## Mg2GeO4 (Fd-3m), Ag substituting for Mg, 1 in 16
DFT-PBEsol results
calculated max. energy gap near E_F: 1.668 eV
calculated HOMO-LUMO energy gap ΔE_HL: 0.000 eV
expt.: Mg2GeO4 (spinel, Fd-3m): optical gap = 5.1 eV (film, spectroscopic ellipsometry)

## TiIn (Pmma), (110) surface, 10.2 Å film
DFT-PBEsol results
workfunction: 3.99 eV

## Hf2Zr2S3Se5 (#1), neutral zirconium antisite on the hafnium site (Zr_Hf) (next to 6 Se), 24-atom cell
HSE06+D3(BJ) results
calculated max. energy gap near E_F: 0.949 eV
calculated HOMO-LUMO energy gap ΔE_HL: 0.949 eV

## Ta2Zn3Al3 intermetallic (#47), indium on the zinc site (In_Zn) (next to 4 Al, 4 Ta and 4 Zn), 1 in 12
rev-vdW-DF2 results
electronic DOS in a window of about ±0.4 eV centered on the Fermi energy: 0.372 states/eV per atom

## UMn4P2 (uranium manganese phosphide) (#136), (001) surface, 3.6 Å film
DFT (r2SCAN) results
remark: doubtful
magnetic moment: 1.09 μB/atom

## YSc5InN7 (yttrium scandium indium nitride) (#8), neutral nitrogen vacancy (V_N) (site 6 of 7), 28-atom cell, from the pure elements
hybrid DFT (HSE06) results
remark: doubtful: it includes the strain energy of another functional's geometry
E_f: 2.47 eV

## TiRu3Al2 intermetallic (#123), (101) surface, 11.4 Å film
DFT-PBEsol results
electronic DOS in a window of about ±0.2 eV centered on the Fermi energy: 0.641 states/eV per atom

## Ti5Co4Al intermetallic (#123), (110) surface, 6.1 Å film
DFT-PBEsol results
electronic DOS in a window of about ±0.2 eV centered on the Fermi energy: 0.763 states/eV per atom
largest local spin magnetic moment μ_spin: 0.000 μB